Calculated properties

## PrRhSi (P4/nmm, No. 129)
PBEsol results
V/N: 19.0 Å³/atom